Relaxed structures from a DFT study of CH3CHO adsorbed on Al-terminated NiAl(100)

They can include metastable forms and reference structures, such as a clean host or a free molecule. Learned potentials proposed many of the starting structures, and made any amorphous part.

A slab (Al48C2H4Ni36O), relaxed in rev-vdW-DF2 with the first 48 atoms held:
91
Lattice="10.3862 0 0 -3.9947 9.5872 0 0 0 25" pbc="T T F"
Al 1.997 0.4 6
Al 5.992 1.198 6
Al -0.399 1.997 6
Al 3.595 2.796 6
Al 7.59 3.595 6
Al 1.198 4.394 6
Al 5.193 5.193 6
Al -1.198 5.992 6
Al 2.796 6.791 6
Al 6.791 7.59 6
Al 0.399 8.389 6
Al 4.394 9.188 6
Ni 0 0 7.44
Ni 3.995 0.799 7.44
Ni 7.989 1.598 7.44
Ni 1.598 2.397 7.44
Ni 5.593 3.196 7.44
Ni -0.799 3.995 7.44
Ni 3.196 4.794 7.44
Ni 7.19 5.593 7.44
Ni 0.799 6.392 7.44
Ni 4.794 7.19 7.44
Ni -1.598 7.989 7.44
Ni 2.397 8.788 7.44
Al 1.997 0.4 8.881
Al 5.992 1.198 8.881
Al -0.399 1.997 8.881
Al 3.595 2.796 8.881
Al 7.59 3.595 8.881
Al 1.198 4.394 8.881
Al 5.193 5.193 8.881
Al -1.198 5.992 8.881
Al 2.796 6.791 8.881
Al 6.791 7.59 8.881
Al 0.399 8.389 8.881
Al 4.394 9.188 8.881
Ni 0 0 10.321
Ni 3.995 0.799 10.321
Ni 7.989 1.598 10.321
Ni 1.598 2.397 10.321
Ni 5.593 3.196 10.321
Ni -0.799 3.995 10.321
Ni 3.196 4.794 10.321
Ni 7.19 5.593 10.321
Ni 0.799 6.392 10.321
Ni 4.794 7.19 10.321
Ni -1.598 7.989 10.321
Ni 2.397 8.788 10.321
Al -1.206 5.992 11.749
Al 2.829 6.797 11.737
Al 2.004 0.433 11.803
Al 5.958 1.179 11.796
Al -0.397 2.026 11.78
Al 3.594 2.752 11.813
Al 7.603 3.607 11.776
Al 1.215 4.345 11.774
Al 5.189 5.184 11.776
Al 6.804 7.605 11.751
Al 0.398 8.405 11.769
Al 4.356 9.194 11.762
Ni 0.851 6.356 13.053
Ni 10.333 0.047 13.171
Ni 7.954 1.595 13.218
Ni 5.627 3.209 13.222
Ni 4.859 7.22 13.174
Ni -1.596 7.988 13.221
Ni -0.758 4.061 13.295
Ni 3.178 4.728 13.294
Ni 7.176 5.636 13.288
Ni 3.974 0.662 13.446
Ni 1.586 2.425 13.426
Ni 2.316 8.777 13.378
Al 2.899 6.774 14.488
Al -0.464 2.008 14.617
Al 3.648 2.76 14.646
Al 7.607 3.603 14.615
Al 5.193 5.204 14.622
Al -1.236 6.018 14.584
Al 6.768 7.656 14.624
Al 4.391 9.189 14.599
Al 1.908 0.349 14.656
Al 5.996 1.23 14.651
Al 1.188 4.5 14.75
Al 0.368 8.147 14.696
O -0.193 6.754 15.957
C 0.716 5.651 16.449
H 1.622 6.166 16.823
H -0.896 4.457 17.295
C 0.024 4.974 17.616
H 0.693 4.212 18.046
H -0.243 5.694 18.407

A slab (Al48C2H4Ni36O), relaxed in rev-vdW-DF2 with the first 48 atoms held:
91
Lattice="10.3862 0 0 -3.9947 9.5872 0 0 0 25" pbc="T T F"
Al 1.997 0.4 6
Al 5.992 1.198 6
Al -0.399 1.997 6
Al 3.595 2.796 6
Al 7.59 3.595 6
Al 1.198 4.394 6
Al 5.193 5.193 6
Al -1.198 5.992 6
Al 2.796 6.791 6
Al 6.791 7.59 6
Al 0.399 8.389 6
Al 4.394 9.188 6
Ni 0 0 7.44
Ni 3.995 0.799 7.44
Ni 7.989 1.598 7.44
Ni 1.598 2.397 7.44
Ni 5.593 3.196 7.44
Ni -0.799 3.995 7.44
Ni 3.196 4.794 7.44
Ni 7.19 5.593 7.44
Ni 0.799 6.392 7.44
Ni 4.794 7.19 7.44
Ni -1.598 7.989 7.44
Ni 2.397 8.788 7.44
Al 1.997 0.4 8.881
Al 5.992 1.198 8.881
Al -0.399 1.997 8.881
Al 3.595 2.796 8.881
Al 7.59 3.595 8.881
Al 1.198 4.394 8.881
Al 5.193 5.193 8.881
Al -1.198 5.992 8.881
Al 2.796 6.791 8.881
Al 6.791 7.59 8.881
Al 0.399 8.389 8.881
Al 4.394 9.188 8.881
Ni 0 0 10.321
Ni 3.995 0.799 10.321
Ni 7.989 1.598 10.321
Ni 1.598 2.397 10.321
Ni 5.593 3.196 10.321
Ni -0.799 3.995 10.321
Ni 3.196 4.794 10.321
Ni 7.19 5.593 10.321
Ni 0.799 6.392 10.321
Ni 4.794 7.19 10.321
Ni -1.598 7.989 10.321
Ni 2.397 8.788 10.321
Al 1.996 0.433 11.775
Al 5.996 1.164 11.768
Al -0.384 2.016 11.772
Al 3.604 2.799 11.777
Al 7.622 3.605 11.768
Al 1.199 4.396 11.774
Al 5.191 5.185 11.78
Al -1.205 6.003 11.773
Al 2.796 6.792 11.768
Al 6.76 7.58 11.773
Al 0.391 8.389 11.776
Al 4.382 9.165 11.772
Ni 10.367 0.015 13.205
Ni 8.015 1.581 13.197
Ni 5.681 3.134 13.205
Ni 0.83 6.371 13.239
Ni -1.687 8.05 13.231
Ni 3.998 0.806 13.274
Ni 1.613 2.48 13.315
Ni -0.739 4.031 13.305
Ni 3.151 4.821 13.252
Ni 7.184 5.587 13.272
Ni 4.728 7.147 13.327
Ni 2.388 8.716 13.325
Al 1.969 0.451 14.615
Al 6.025 1.161 14.611
Al -0.406 1.987 14.615
Al 3.666 2.825 14.586
Al 7.639 3.578 14.608
Al 5.196 5.112 14.591
Al -1.206 6.057 14.567
Al 6.739 7.596 14.613
Al 0.333 8.366 14.577
Al 4.409 9.208 14.611
Al 1.191 4.411 14.799
Al 2.784 6.784 14.754
O 2.429 6.377 16.422
C 1.731 5.136 16.648
H 2.463 4.405 17.059
H -0.149 6.035 17.289
C 0.631 5.351 17.672
H 0.146 4.398 17.937
H 1.037 5.812 18.588

A slab (Al48C2H4Ni36O), relaxed in rev-vdW-DF2 with the first 48 atoms held:
91
Lattice="10.3862 0 0 -3.9947 9.5872 0 0 0 25" pbc="T T F"
Al 1.997 0.4 6
Al 5.992 1.198 6
Al -0.399 1.997 6
Al 3.595 2.796 6
Al 7.59 3.595 6
Al 1.198 4.394 6
Al 5.193 5.193 6
Al -1.198 5.992 6
Al 2.796 6.791 6
Al 6.791 7.59 6
Al 0.399 8.389 6
Al 4.394 9.188 6
Ni 0 0 7.44
Ni 3.995 0.799 7.44
Ni 7.989 1.598 7.44
Ni 1.598 2.397 7.44
Ni 5.593 3.196 7.44
Ni -0.799 3.995 7.44
Ni 3.196 4.794 7.44
Ni 7.19 5.593 7.44
Ni 0.799 6.392 7.44
Ni 4.794 7.19 7.44
Ni -1.598 7.989 7.44
Ni 2.397 8.788 7.44
Al 1.997 0.4 8.881
Al 5.992 1.198 8.881
Al -0.399 1.997 8.881
Al 3.595 2.796 8.881
Al 7.59 3.595 8.881
Al 1.198 4.394 8.881
Al 5.193 5.193 8.881
Al -1.198 5.992 8.881
Al 2.796 6.791 8.881
Al 6.791 7.59 8.881
Al 0.399 8.389 8.881
Al 4.394 9.188 8.881
Ni 0 0 10.321
Ni 3.995 0.799 10.321
Ni 7.989 1.598 10.321
Ni 1.598 2.397 10.321
Ni 5.593 3.196 10.321
Ni -0.799 3.995 10.321
Ni 3.196 4.794 10.321
Ni 7.19 5.593 10.321
Ni 0.799 6.392 10.321
Ni 4.794 7.19 10.321
Ni -1.598 7.989 10.321
Ni 2.397 8.788 10.321
Al 5.982 1.208 11.749
Al 2.825 6.756 11.733
Al 1.973 0.384 11.815
Al -0.403 1.98 11.771
Al 3.595 2.756 11.779
Al 7.581 3.613 11.757
Al 1.203 4.397 11.755
Al 5.201 5.221 11.792
Al -1.205 6.021 11.769
Al 6.804 7.626 11.827
Al 0.37 8.382 11.755
Al 4.421 9.188 11.776
Ni -0.791 4.026 13.149
Ni 2.376 8.743 13.055
Ni 7.965 1.613 13.206
Ni 1.536 2.403 13.239
Ni 3.2 4.698 13.211
Ni 4.029 0.72 13.306
Ni 5.604 3.213 13.275
Ni 7.217 5.617 13.251
Ni 0.801 6.409 13.257
Ni 4.848 7.301 13.418
Ni -1.488 7.994 13.383
Ni 10.273 0.048 13.455
Al 2.824 6.704 14.462
Al 1.984 0.44 14.628
Al 6.004 1.246 14.572
Al 3.571 2.753 14.627
Al 7.627 3.623 14.605
Al 1.186 4.397 14.613
Al 5.195 5.191 14.609
Al -1.165 5.951 14.644
Al -0.471 2.093 14.651
Al 6.871 7.605 14.671
Al 4.149 9.251 14.697
Al 0.547 8.376 14.754
O 6.735 0.233 15.968
C 1.613 8.949 16.472
H 2.828 7.171 16.911
H 4.98 0.061 17.054
C 2.177 7.913 17.42
H 1.357 7.345 17.887
H 2.787 8.378 18.214

A slab (Al48C2H4Ni36O), relaxed in rev-vdW-DF2 with the first 48 atoms held:
91
Lattice="10.3862 0 0 -3.9947 9.5872 0 0 0 25" pbc="T T F"
Al 1.997 0.4 6
Al 5.992 1.198 6
Al -0.399 1.997 6
Al 3.595 2.796 6
Al 7.59 3.595 6
Al 1.198 4.394 6
Al 5.193 5.193 6
Al -1.198 5.992 6
Al 2.796 6.791 6
Al 6.791 7.59 6
Al 0.399 8.389 6
Al 4.394 9.188 6
Ni 0 0 7.44
Ni 3.995 0.799 7.44
Ni 7.989 1.598 7.44
Ni 1.598 2.397 7.44
Ni 5.593 3.196 7.44
Ni -0.799 3.995 7.44
Ni 3.196 4.794 7.44
Ni 7.19 5.593 7.44
Ni 0.799 6.392 7.44
Ni 4.794 7.19 7.44
Ni -1.598 7.989 7.44
Ni 2.397 8.788 7.44
Al 1.997 0.4 8.881
Al 5.992 1.198 8.881
Al -0.399 1.997 8.881
Al 3.595 2.796 8.881
Al 7.59 3.595 8.881
Al 1.198 4.394 8.881
Al 5.193 5.193 8.881
Al -1.198 5.992 8.881
Al 2.796 6.791 8.881
Al 6.791 7.59 8.881
Al 0.399 8.389 8.881
Al 4.394 9.188 8.881
Ni 0 0 10.321
Ni 3.995 0.799 10.321
Ni 7.989 1.598 10.321
Ni 1.598 2.397 10.321
Ni 5.593 3.196 10.321
Ni -0.799 3.995 10.321
Ni 3.196 4.794 10.321
Ni 7.19 5.593 10.321
Ni 0.799 6.392 10.321
Ni 4.794 7.19 10.321
Ni -1.598 7.989 10.321
Ni 2.397 8.788 10.321
Al 7.594 3.587 11.745
Al 6.781 7.62 11.732
Al 2.017 0.368 11.762
Al 5.998 1.215 11.774
Al -0.387 2.011 11.752
Al 3.62 2.813 11.778
Al 1.229 4.413 11.806
Al 5.139 5.195 11.775
Al -1.181 5.994 11.767
Al 2.753 6.774 11.817
Al 0.395 8.349 11.796
Al 4.386 9.179 11.776
Ni 7.141 5.619 13.055
Ni 0.002 0.063 13.187
Ni 4.01 0.77 13.207
Ni 1.665 2.364 13.173
Ni -0.797 3.992 13.22
Ni 2.386 8.832 13.231
Ni 8.035 1.603 13.272
Ni 5.638 3.268 13.283
Ni 4.726 7.153 13.308
Ni 3.233 4.796 13.435
Ni -1.581 7.906 13.362
Ni 0.67 6.317 13.458
Al 6.736 7.662 14.465
Al 2.007 0.392 14.598
Al 5.99 1.23 14.619
Al -0.327 1.998 14.626
Al 3.636 2.74 14.619
Al 7.634 3.56 14.577
Al 4.395 9.202 14.618
Al 1.189 4.288 14.658
Al -1.421 5.862 14.696
Al 2.731 6.828 14.65
Al 0.41 8.409 14.651
Al 5.303 5.232 14.758
O 7.902 4.784 15.968
C 6.52 5.128 16.474
H 6.918 7.243 16.919
H 6.227 4.234 17.055
C 6.623 6.301 17.425
H 5.646 6.491 17.897
H 7.371 6.117 18.216
